compound, symmetry, functional, remark, ΔE_mix vs. C2/m NbAsP and C2/m TaAsP [meV atom⁻¹]
triclinic Ta3NbAs4P4, P1, optB88-vdW, doubtful: it includes the strain energy of another functional's geometry, -0.448
triclinic TaNbAs2P2, P-1, r2SCAN+D3(BJ)-ATM, -, -0.256